{"formula": "polar orthorhombic (Pca21) HfO2 with Ca on 3.12% of the cation sites and compensating vacancies on 1.56% of the O sites", "case": "(001) film at -3% biaxial strain, one quasi-random Hf31CaO63 cell, uniform polarization reversal with oxygen crossing the cation planes, through Pbcm", "xc": "r²SCAN+rVV10", "volume per cation site (at the transition state) [Å³]": 31.93, "computed band gap (at the transition state) [eV]": 3.67}
{"formula": "hydroxylated α-Al₂O₃(0001) with 15.3 bridging OH/nm²", "case": "reaction O-SiMe3* + Al2Me6 → O-Al2Me5* + SiMe4 (inhibitor's displacement; following O-H* + SiMe3(NMe2) → O-SiMe3* + HNMe2; the grafted Si is bonded to one O of the surface), 1.37 nm² slab cell", "xc": "HSE06-D3(BJ)//r²SCAN+rVV10", "remark": "not checked against measurements; a higher saddle may lie on the way; a lower path may exist; crowded by its periodic images; other bonds change too", "activation barrier (from the adsorbed state) [eV]": 2.58, "transition-state energy (relative to the separated reactants) [eV]": 1.70, "reverse barrier (from the adsorbed products) [eV]": 3.13, "overall barrier (largest rise from any state to a later one, desorption included) [eV]": 2.58}
{"formula": "HfSi₂ (hafnium silicide)", "sg": "No. 63", "case": "interstitial Si (Siᵢ)", "xc": "PBEsol + dilute-defect thermodynamics", "remark": "not checked against measurements", "effective formation energy at low temperature (stoichiometric crystal) [eV]": 3.59}
{"formula": "the reaction HCl* + O* → OH* + Cl* on Co(0001)", "xc": "rev-vdW-DF2", "remark": "this method missed its lab check; the path may rise further; only an estimate, as no saddle converged", "activation barrier from the separately adsorbed reactants [eV]": 0.06}
{"formula": "a-InGaZnO (In:Ga:Zn = 2:2:1)", "case": "O atom (bonded to 2 In and 1 Ga; 3.05 Å from the defect) at interstitial H (charge -1; as a hydroxyl; nearest metals Ga at 2.3 Å, In at 2.4 Å, In at 2.4 Å, Zn at 2.5 Å and Ga at 2.5 Å)", "xc": "r²SCAN", "remark": "not checked against measurements; a learned potential made the glass; it may ionize in a larger cell; metals trap two of the electrons, and in HSE06 such forms are almost never as stable as charge +1; without the cell's charged background, about 0.2 eV higher per unit of positive charge; with the core hole its sign may differ", "initial-state O 1s binding-energy shift (relative to its element's mean in the defect-free film) [eV]": -0.67, "initial-state O 1s binding-energy shift (relative to the same atom without the defect) [eV]": 0.12}
{"formula": "CoSn-type NiIn", "case": "relaxed using the r2SCAN functional", "xc": "r²SCAN + Boltzmann transport with a constant mean free path", "remark": "this method missed its lab check; so anisotropic that a polycrystal's value can lie far from the mean", "apparent carrier density from the size of the mean Hall coefficient at 295 K [×10²² cm⁻³]": 1.50, "Hall mobility at 295 K per nm of mean free path [cm²/(V s)]": 3.13}
{"formula": "gas-phase dissociative electron attachment e⁻ + SnMe(NMe2)3 → SnMe(NMe2)2 + NMe2⁻", "xc": "ωB97M-V//ωB97X-D3(BJ)", "remark": "not checked against measurements", "thermochemical threshold energy at 0 K [eV]": 2.08}
{"formula": "gas-phase ligand exchange Ta((CH3)3CN)(N(CH3)2)3 + AlH3 → TaH((CH3)3CN)(N(CH3)2)2 + AlH2(N(CH3)2)", "xc": "PW6B95-D3(BJ)//ωB97X-D3(BJ)", "remark": "not checked against measurements", "transition-state enthalpy at 298 K (relative to the separated reactants, singlet path, step 2 of 2) [kJ/mol]": -124.6}
{"formula": "(111)-oriented silicon in which every top surface atom carries one F atom", "case": "etch step (*Si)3SiF + HCl(g) → (*Si)2SiClF + *SiH (HCl breaking the Si-Si back bond), periodic slab with a lateral area of 1.15 nm²", "xc": "HSE06-D3(BJ)//r²SCAN+rVV10 with a ωB97M-V cluster correction", "remark": "r2SCAN+rVV10 missed its lab check on barriers", "activation barrier (from the adsorbed state) [eV]": 2.11, "transition-state energy (relative to the separated reactants) [eV]": 2.01, "reverse barrier [eV]": 2.17, "overall barrier (largest rise from any state to a later one) [eV]": 2.11}
{"formula": "the gas-phase dissociation TiF4(NMe3) → TiF3(NMe3) + F", "xc": "PBE0-D3(BJ)//ωB97X-D3(BJ)", "remark": "not checked against measurements", "bond dissociation energy at 0 K [eV]": 5.27}
{"formula": "clean Ga-adatom GaN(0001̄)-(2×2) surface", "case": "reaction NH3(g) → NH2* + H* (dissociative adsorption; NH2 goes to the Ga adatom and H to the N rest atom) at an adatom and the nearest rest atom (bare Ga and bare N), 1.05 nm² slab cell", "xc": "r²SCAN+rVV10", "Bader charge of the reacting Ga atom at the transition state [e]": 1.57, "Bader charge of the reacting H atom at the transition state [e]": 0.50}
{"formula": "amorphous InGaZnO₄ cooled from the melt at 3 K/ps", "case": "H atom (neighbours Zn at 2.21 Å (which has 4 O); nearest O at 2.52 and 2.57 Å; H at 0.767 Å) at an O vacancy holding two H (charge +1; as H2; the missing O was bonded to 1 In, 1 Ga and 1 Zn; nearest metals In at 2.1 Å, Zn at 2.4 Å, Zn at 2.9 Å, Ga at 3.0 Å and Ga at 3.2 Å)", "xc": "LAK on r²SCAN geometries", "remark": "a learned potential made the glass; it may ionize in a larger cell; this form is never the stable one in HSE06", "net s spin on the atom (in its PAW sphere) [electrons]": 0.031}
{"formula": "Ce-doped polar orthorhombic Hf₀.₅Zr₀.₅O₂ (Pca2₁) with Ce on 18.8% of cation sites", "case": "zero pressure, one Hf₁₃Zr₁₃Ce₆O₆₄ SQS", "xc": "HSE06 on r²SCAN+rVV10 geometries", "remark": "not checked against measurements", "computed band gap (counting any defect levels) [eV]": 3.79}
{"formula": "substitutional chlorine impurity (Cl_O) in amorphous In-Ga-Zn-O of composition In:Ga:Zn = 1:3:2", "case": "O site with bonds of 1.79 Å to Ga, 1.94 and 2.10 Å to Zn and 2.41 Å to In before substitution", "xc": "HISS", "remark": "a learned potential made the glass; not checked against measurements; one site in one model", "reaction energy of filling the O vacancy (negative if favourable) (from ½Cl2, charge 0 when empty and +1 when filled, Fermi level at the conduction band minimum) [eV]": -0.27, "reaction energy of filling the O vacancy (negative if favourable) (from ½Cl2, charge +2 when empty and +1 when filled, Fermi level at the conduction band minimum) [eV]": -2.60}
{"formula": "monoclinic HfO₂", "sg": "No. 14", "case": "Zr substituting for Hf (ZrHf), charge -1, spin 1/2, about C1 symmetry, nucleus: Zr with 7 O at 2.11 to 2.30 Å, part of the defect and with the most spin", "xc": "PBEsol on HSE06 geometries", "remark": "hardly checked against measurements for such a metal; the orbital term is left out, and may be large; the isotropic part lacks core polarization", "axial ⁹¹Zr hyperfine coupling b (A∥ = a + 2b) [MHz]": -10.4}
{"formula": "amorphous Ta2O5 with 4.7 OH per nm²", "case": "reaction O-H* + MoO2Cl2 → O-MoOCl2(OH)* at a full inhibitor layer of butylphosphonic acid (bound by BuPO3H2 + OH* → PC4H10O3* + H2O; 4.7 per nm²), less one molecule per cell,, 1.27 nm² cell, gas at 10 Pa", "xc": "transition-state theory on rev-vdW-DF2//r²SCAN+rVV10", "remark": "not checked against measurements; a surface atom is drawn up, over an unknown barrier; an unconfirmed saddle; one patch of a glass that a learned potential made; the reference layer relaxed to a lower form; the slab has a lower form; with estimated vibrations", "log10 of the rate constant of the reaction from the adsorbed state in s⁻¹ (400 °C)": -3.2}
{"formula": "splitting of the silicon–hydrogen bond of Si(GeH₃)(OH)₂–H (a cluster mimicking SiGe) by HF dissolved in water", "case": "plus 3 explicit H2O, etchant conc. 1 M, proceeding associatively", "xc": "PBE0-D3(BJ)/SMD//B3LYP-D4", "remark": "this method missed its lab check", "Gibbs energy of the reactant complex relative to the separated reactants (25 °C) [kJ/mol]": 15.4, "Gibbs energy of the first transition state relative to the separated reactants (Si-F forms and 2 H transfers, 25 °C) [kJ/mol]": 49.9, "Gibbs energy of the intermediate relative to the separated reactants (adduct, 25 °C) [kJ/mol]": 45.8, "Gibbs energy of the second transition state relative to the separated reactants (Si-H breaks and H transfer, 25 °C) [kJ/mol]": 60.9, "Gibbs energy of the product complex relative to the separated reactants (25 °C) [kJ/mol]": -81.5}
{"formula": "a-SiO₂ with OH coverage of 4.1 nm⁻²", "case": "O atom (in a molecule with no bond to the surface; bonded to C; accepting 2 H bonds from O) of intact adsorbed benzaldehyde, surface coverage 0.69 nm⁻²", "xc": "PBEsol ΔSCF on r²SCAN+rVV10 geometries", "remark": "not checked against measurements; one small patch, and a learned potential made the glass; the surface is metastable, as it has a lower form; at best metastable, as a reacted form is lower", "core-level O 1s binding-energy shift (relative to O bonded to C in gaseous benzaldehyde) [eV]": 0.60}
{"formula": "TaI₄/Al₃Ta(110) (Al-terminated)", "xc": "rev-vdW-DF2", "shortest bond from adsorbate Ta to surface Ta [Å]": 2.70, "shortest bond from adsorbate Ta to surface Al [Å]": 2.93, "shortest bond from adsorbate I to surface Al [Å]": 2.73, "longest Ta-I bond length within the adsorbate [Å]": 2.96}
{"formula": "elementary step H₂O* + Cl* → HCl* + OH* on Cu(111)", "xc": "harmonic transition-state theory on optB88-vdW//rev-vdW-DF2", "remark": "the same calculation in rev-vdW-DF2 missed its lab check on barriers", "log10 of the forward rate constant in s⁻¹ (200 °C, per site at unit coverages)": 2.0, "log10 of the forward rate constant in s⁻¹ (300 °C, per site at unit coverages)": 3.8, "log10 of the forward rate constant in s⁻¹ (400 °C, per site at unit coverages)": 5.1, "log10 of the backward rate constant in s⁻¹ (300 °C, per site at unit coverages)": 12.4}
{"formula": "amorphous carbon-doped silicon oxide (SiCOH) with a methyl/Si molar ratio of unity (represented by Si₂₂C₂₂O₃₃H₆₆)", "case": "one HCl molecule, at one supercell's bottleneck, with a closest H–H contact of 1.85 Å and its centre 1.66 Å from the nearest atom of the empty host", "xc": "rev-vdW-DF2 on r²SCAN+rVV10 geometries", "remark": "not checked against measurements; the glass is a bond-switching model; a lower path may be missing", "barrier to permeation (highest point of the easiest path through the glass, relative to the free gas) [eV]": 0.13, "barrier to diffusion (highest point of the easiest path through the glass, relative to the lowest site) [eV]": 0.59}
{"formula": "polar orthorhombic (Pca21) ZrO2 with Ga on 12.5% of the cation sites and compensating vacancies on 3.12% of the O sites", "case": "(001) film at 0% biaxial strain, one quasi-random Zr28Ga4O62 cell", "xc": "r²SCAN", "remark": "not checked against measurements; the polar phase is strongly distorted", "mean optical permittivity": 4.84}
{"formula": "fluorinated bixbyite Y2O3(111), with 3.1 F per nm²", "case": "reaction Y(hfac)3* → Y vacancy + Y(hfac)3(g) at a top Y atom (originally bonded to 3 O and 3 F), 1.94 nm² cell", "xc": "r²SCAN+rVV10", "remark": "not checked against measurements; a state may be metastable", "desorption energy of the etch product [eV]": 6.33}
{"formula": "two-atom system of uncharged Kr and Re in free space", "case": "lowest-energy state found, with respect to the isolated atoms", "xc": "scalar-relativistic CCSD(T)", "remark": "not checked against measurements; lacks spin-orbit coupling, which matters here", "interaction energy (1.1 Å apart) [eV]": 145.8, "interaction energy (1.2 Å apart) [eV]": 95.24, "interaction energy (1.3 Å apart) [eV]": 63.38, "interaction energy (1.4 Å apart) [eV]": 42.64, "interaction energy (1.5 Å apart) [eV]": 28.80, "interaction energy (1.6 Å apart) [eV]": 19.67}